According to r²SCAN, hexagonal NdAgSn (P63mc, #186) has a Nd 5d partial density of states at the Fermi level per eV per Nd atom of 0.26, an Ag 4d partial density of states at the Fermi level per eV per Ag atom of 0.023, a Sn 5s partial density of states at the Fermi level per eV per Sn atom of 0.002 and a Sn 5p partial density of states at the Fermi level per eV per Sn atom of 0.072.

According to r²SCAN, monoclinic BiCuO2 (C2/m, #12) has a Pugh's ratio B/G of 3.26, a longitudinal wave speed cL of 3.18 km s⁻¹, a speed of sound (transverse waves) of 1.49 km s⁻¹, a Debye sound velocity vD of 1.67 km s⁻¹, a Debye temperature (ΘD) of 193 K and a minimal lattice thermal conductivity (k_min) of 0.51 W/(m·K).